## NiCoFe2Ge8 [Immm, orthorhombic], +1.6% (010) biaxial strain, out-of-plane dimension fixed
SevenNet-0 (machine-learned potential) results
E_strain: 5.956 meV/atom
average in-plane normal stress (+ tensile, − compressive): 3.408 GPa

## PbO2 [Pnma], +2% uniaxial strain along [010]
PBEsol results
E_strain: 1.863 meV/atom
σ_uniaxial (tensile > 0): 2.350 GPa

## SbAlCl6 [C2/m, monoclinic], -1% equibiaxial strain in (010)
rev-vdW-DF2 results
E_strain: 0.308 meV/atom
average in-plane normal stress (+ tensile, − compressive): -0.102 GPa

## L12 Co3V, +3% (111) biaxial strain, out-of-plane dimension fixed
PET-MAD-S 1.6 (machine-learned potential) results
E_strain: 32.80 meV/atom
average in-plane normal stress (+ tensile, − compressive): 15.56 GPa

## ScY3O6 [R-3, rhombohedral], uniaxially strained by +1.5% along [0001]
MACE-MPA-0 (machine-learned potential) results
E_strain: 1.216 meV/atom
σ_uniaxial (tensile > 0): 1.822 GPa

## Fe2Cu2Sr3O5S2 [I4/mmm, tetragonal], -2% equibiaxial strain in (001)
SevenNet-l3i5 (machine-learned potential) results
E_strain: 7.205 meV/atom
average in-plane normal stress (+ tensile, − compressive): -3.959 GPa

## PtNiMg4S8 [C2/m, monoclinic], uniaxially strained by -0.8% along [100]
PBEsol results
E_strain: 0.281 meV/atom
σ_uniaxial (tensile > 0): -0.556 GPa

## B2 AlIr, uniaxially strained by -0.75% along [001]
PET-OMAD-S (machine-learned potential) results
E_strain: 0.588 meV/atom
σ_uniaxial (tensile > 0): -1.911 GPa

## alpha-V2O5 [Pmmn, orthorhombic], strained +1.5% in shear between [010] and [001]
PET-OMAD-S (machine-learned potential) results
E_strain: 0.277 meV/atom
shearing stress (τ): 0.435 GPa

## Ti2WTa3C6 [P-3m1, trigonal], uniaxially strained by +1% along [11-20]
MACE-MPA-0 (machine-learned potential) results
E_strain: 1.457 meV/atom
σ_uniaxial (tensile > 0): 4.341 GPa

## Cd4Se3Te [Cm, monoclinic], +2.4% (100) biaxial strain, out-of-plane dimension fixed
MACE-MPA-0 (machine-learned potential) results
E_strain: 9.632 meV/atom
average in-plane normal stress (+ tensile, − compressive): 1.921 GPa

## NbIr [P4/mmm], -2.4% biaxial strain in the (100) plane
PET-MAD-S 1.6 (machine-learned potential) results
E_strain: 20.55 meV/atom
average in-plane normal stress (+ tensile, − compressive): -8.761 GPa

## Pt2MoSe5Te [Cm, monoclinic], uniaxially strained by +1.5% along [010]
optPBE-vdW results
E_strain: 1.540 meV/atom
σ_uniaxial (tensile > 0): 1.386 GPa

## Ge7Si [P-4m2, tetragonal], -2.4% equibiaxial strain in (001)
Tersoff (force field) results
E_strain: 12.84 meV/atom
average in-plane normal stress (+ tensile, − compressive): -3.941 GPa

## WTa2SiC4 [P3m1, trigonal], +2.25% (0001) biaxial strain, out-of-plane dimension fixed
PET-MAD-S 1.6 (machine-learned potential) results
E_strain: 18.28 meV/atom
average in-plane normal stress (+ tensile, − compressive): 9.739 GPa

## V3B2 [P4/mbm], -1.6% biaxial strain in the (001) plane
SevenNet-l3i5 (machine-learned potential) results
E_strain: 7.266 meV/atom
average in-plane normal stress (+ tensile, − compressive): -7.366 GPa

## Sc4ZrAg [P4/mmm], +0.8% biaxial strain in the (001) plane
MACE-MPA-0 (machine-learned potential) results
E_strain: 0.577 meV/atom
average in-plane normal stress (+ tensile, − compressive): 0.494 GPa

## TiHf5C2N4 [C2/m, monoclinic], +1% equibiaxial strain in (001)
PET-MAD-S 1.6 (machine-learned potential) results
E_strain: 3.630 meV/atom
average in-plane normal stress (+ tensile, − compressive): 4.911 GPa

## TiHfSr3O7 [I4mm, tetragonal], +0.75% equibiaxial strain in (110)
r2SCAN results
E_strain: 1.275 meV/atom
average in-plane normal stress (+ tensile, − compressive): 2.139 GPa

## AlAu5 [P4/mmm, tetragonal], -0.8% equibiaxial strain in (001)
MS0 results
remark: doubtful
E_strain: 1.134 meV/atom

## Zn3Au2Ni3 [P-4m2, tetragonal], [001] axis strained by +1.5%, remaining dimensions unchanged
CHGNet 0.3.0 (machine-learned potential) results
E_strain: 1.378 meV/atom
σ_uniaxial (tensile > 0): 2.030 GPa

## BaSrMg2Si2 [P4mm], -3.6% uniaxial strain along [100], other dimensions held
MACE-MPA-0 (machine-learned potential) results
E_strain: 9.105 meV/atom
σ_uniaxial (tensile > 0): -2.981 GPa

## Cu2Sb-type MnAlGe [P4/nmm], -1.5% biaxial strain in the (001) plane
SevenNet-l3i5 (machine-learned potential) results
E_strain: 4.578 meV/atom
average in-plane normal stress (+ tensile, − compressive): -3.327 GPa

## Rh7Ti [Fm-3m, cubic], +2% equibiaxial strain in (110)
HSE06 results
E_strain: 17.98 meV/atom
average in-plane normal stress (+ tensile, − compressive): 10.25 GPa

## Zn4CdSeTe4 [Cm, monoclinic], strained +3.6% in shear between [0001] and [1-100]
Stillinger-Weber (force field) results
E_strain: 2.508 meV/atom
shearing stress (τ): 0.787 GPa

## FeB4 [Pnnm], +1% uniaxial strain along [010]
MACE-MPA-0 (machine-learned potential) results
E_strain: 1.333 meV/atom
σ_uniaxial (tensile > 0): 6.020 GPa

## ZrAu4 [I4/m], +2% biaxial strain in the (001) plane
EAM (force field) results
E_strain: 0.498 meV/atom
average in-plane normal stress (+ tensile, − compressive): 0.126 GPa

## delafossite CuInO2 [R-3m], -1% uniaxial strain along [1-100]
SevenNet-l3i5+D3(BJ) (machine-learned potential) results
E_strain: 0.491 meV/atom
σ_uniaxial (tensile > 0): -1.132 GPa

## CoHfGe [Pnma, orthorhombic], -2.4% equibiaxial strain in (001)
MACE-MPA-0 (machine-learned potential) results
E_strain: 12.85 meV/atom
average in-plane normal stress (+ tensile, − compressive): -5.336 GPa

## PtHf3S2Se6 [P2/m, monoclinic], uniaxially strained by -1% along [010]
r2SCAN+D3(BJ) results
E_strain: 1.084 meV/atom
σ_uniaxial (tensile > 0): -1.412 GPa

## W3TaC2N2 [Cm, monoclinic], [001] axis strained by +1.6%, remaining dimensions unchanged
PET-MAD-S 1.6 (machine-learned potential) results
E_strain: 4.431 meV/atom
σ_uniaxial (tensile > 0): 8.399 GPa

## Ta2B [I4/mcm, tetragonal], uniaxially strained by +3% along [100]
PET-OMat-S (machine-learned potential) results
E_strain: 15.65 meV/atom
σ_uniaxial (tensile > 0): 11.95 GPa